AlRh8 (I4/mmm) | PBEsol | lowest zone-center optical phonon frequency (negative if imaginary) 134.3 cm-1